First-principles data

[r2SCAN on r2SCAN+rVV10 geometries] hydroxylated anatase TiO2(001), with 4.7 terminal OH per nm², surface Ti atom (bonded to 5 O, and to O of the adsorbate; 1.7 Å below the adsorbate-free surface's top heavy atom) beside intact adsorbed MoO2Cl2, coverage 0.78 per nm² (remark: the real surface's full reconstruction is left out): ground-state Bader charge of Ti = 2.31 e, Bader charge of Ti with the core hole (hole charge included) = 2.10 e
[r2SCAN] 2H-MoS₂, substitutional titanium on the molybdenum site (Ti_Mo), 2H polytype, at the measured lattice, charge 0, atom: Ti with 6 S at 2.40 to 2.41 Å, part of the defect: ground-state Bader charge of Ti = 1.61 e
[r2SCAN] NbAl3 (I4/mmm), Ti migration by the vacancy mechanism, on Al's site, paired with a vacancy of Al: titanium Bader net charge in the minimum-energy state = 0.96 e, Ti magnetic moment in the lowest-energy configuration = 0 Bohr magnetons, relaxation volume Ω_rel of the lowest-energy state = 0.6 Å^3, d_min(Ti-Nb) in the lowest-energy configuration = 2.73 angstrom, d_min(Ti-Al) in the lowest-energy configuration = 2.82 angstrom
[r2SCAN] Ti₃AlC(001)/a-HfO₂/Ti₃AlC(001) MIM structure, Ti atom (bonded to 1 N at 2.01 Å, 1 O at 2.01 Å, 1 C at 2.08 Å and 2 Al at 2.89 to 3.11 Å; bonded to the added N; in the electrode's outer plane) at interstitial N (0.3 Å outside the electrode's outer plane) in a stack (remark: one small model of the interface; the stack's own moments are left out): ground-state Bader charge of Ti = 1.46 e